Li3TaO4 (trilithium tantalate) (space group C2/m), (0 1 0) surface, 7.6 Å film
functional: HISS+SOC
remark: doubtful: it includes the strain energy of another functional's geometry
γ_surf: 1.6 J m⁻²

Ca2PdAu (0 1 0) (space group P2_1/m), 8.9 Å film
functional: MS0
remark: doubtful: it includes the strain energy of another functional's geometry
γ_surf: 0.9 J m⁻²

ScPd6Ga2 (space group C2/m), (010) surface, 9.0 Å film
functional: HSE06
remark: doubtful: it includes the strain energy of another functional's geometry
γ_surf: 1.1 J m⁻²

KBiSe2 (11-20) (space group R3m), 6.3 Å film
functional: MACE-MPA-0 (machine-learned potential)
γ_surf: 0.4 J m⁻²

Fe2Al (1 0 0) (space group I4/mmm), 4.3 Å film
functional: PET-OMat-S (machine-learned potential)
γ_surf: 2.3 J m⁻²

Ag2SeO4 (space group Fddd), (001) surface, 9.4 Å film
functional: PBEsol
γ_surf: 0.4 J m⁻²

Zr2MoB6 (10-10) (space group P6/mmm), 13.9 Å film
functional: SevenNet-0 (machine-learned potential)
γ_surf: 2.5 J m⁻²

SrInClBr2 (0 1 0) (space group P2_1/m), 14.1 Å film
functional: r2SCAN
γ_surf: 0.2 J m⁻²

zircon-type holmium vanadate (1 0 0), 3.6 Å film
functional: SevenNet-0 (machine-learned potential)
γ_surf: 0.6 J m⁻²

B2 RhGa (space group Pm-3m), (110) surface, 10.6 Å film
functional: PBEsol
γ_surf: 1.4 J m⁻²

LaInAl (11-20) (space group P-6m2), 11.9 Å film
functional: AM05
remark: doubtful: it includes the strain energy of another functional's geometry
γ_surf: 1.1 J m⁻²

Sc2RhZn (1 1 0) (space group Fm-3m), 6.9 Å film
functional: PET-MAD-S 1.6 (machine-learned potential)
γ_surf: 1.5 J m⁻²

V2Ni3 (1 0 0) (space group Cmcm), 12.6 Å film
functional: MEAM (force field)
γ_surf: 2.4 J m⁻²

VO (space group P4/nmm), (100) surface, 9.8 Å film
functional: HSE06
remark: doubtful: it includes the strain energy of another functional's geometry
γ_surf: -0.2 J m⁻²

CsNaZnS2 (1 0 0) (space group C2/c), 10.0 Å film
functional: LDA
remark: doubtful: it includes the strain energy of another functional's geometry
γ_surf: 0.5 J m⁻²

ScV2B6 (10-10) (space group P6/mmm), 4.5 Å film
functional: HSE06
remark: doubtful: it includes the strain energy of another functional's geometry
γ_surf: 4.4 J m⁻²

Fe5Ni7 (space group C2/m), (100) surface, 15.8 Å film
functional: PBEsol
γ_surf: 2.7 J m⁻²

Mg5PdCu4 (1 1 0) (space group P4/mmm), 6.6 Å film
functional: r2SCAN+SOC
remark: doubtful: it includes the strain energy of another functional's geometry
γ_surf: 1.1 J m⁻²

YScInN3 (0 1 0) (space group Pmmn), 11.8 Å film
functional: PBEsol
γ_surf: 1.0 J m⁻²

IrPtSn4 (space group P4/mmm), (101) surface, 3.7 Å film
functional: BLYP
remark: doubtful: it includes the strain energy of another functional's geometry
γ_surf: 0.4 J m⁻²

Cd4HgS3Se2 (0 1 0) (space group R3m), 4.2 Å film
functional: r2SCAN
γ_surf: 0.3 J m⁻²

CaZnAl (1 0 0) (space group Imm2), 6.8 Å film
functional: PBEsol
γ_surf: 1.1 J m⁻²

ErIr2Si2 (1 0 0) (space group I4/mmm), 4.0 Å film
functional: r2SCAN+SOC
remark: doubtful: it includes the strain energy of another functional's geometry
γ_surf: 2.1 J m⁻²

MgBeSe2 (1 1 0) (space group I-42d), 4.0 Å film
functional: SevenNet-l3i5+D3(BJ) (machine-learned potential)
γ_surf: 0.5 J m⁻²

Zr2NiP2 (space group P63/mmc), (10-10) surface, 6.5 Å film
functional: r2SCAN
γ_surf: 2.2 J m⁻²

CoPd4Al5 (space group P4/mmm), (110) surface, 4.2 Å film
functional: MACE-MPA-0 (machine-learned potential)
γ_surf: 1.4 J m⁻²

MgZrSn (0 0 1) (space group P4/nmm), 7.8 Å film
functional: r2SCAN
γ_surf: 1.3 J m⁻²

MnNi2 (0 0 1) (space group I4_1/amd), 21.5 Å film
functional: HSEsol
remark: doubtful: it includes the strain energy of another functional's geometry
γ_surf: 1.6 J m⁻²

Li4CuNBr2 (1 0 0) (space group Immm), 5.5 Å film
functional: r2SCAN+D4
γ_surf: 0.9 J m⁻²

V4GaS8 (0 0 1) (space group F-43m), 14.3 Å film
functional: PBEsol
γ_surf: 0.4 J m⁻²

Mg8La (1 1 0) (space group I4/mmm), 20.3 Å film
functional: mBEEF
remark: doubtful: it includes the strain energy of another functional's geometry
γ_surf: 0.8 J m⁻²

CaTl2Br4 (space group C2/m), (100) surface, 12.2 Å film
functional: HSE06
γ_surf: 0.1 J m⁻²